Formula; Case; Method; Remark; (-1/-2) charge transition level above the a-InGaZnO4 VBM [eV]
(N_O + F) near the a-SiO2/a-InGaZnO4 interface (model 2); 1.5 Å into the a-InGaZnO4 from interface 1; HSE06 hybrid DFT; "one site in one model; one charge is only metastable; the glass itself may hold the carrier; this method missed its lab check"; 3.21